Calculations on P(OMe)3 adsorbed on α-cristobalite SiO2(101) with 4.9 single silanols per nm² (undissociated, 0.61 molecules/nm²) with r²SCAN+rVV10 (remark: this method missed its lab check) yield an electronic adsorption energy ΔE_ads, exothermic negative of -0.82 eV.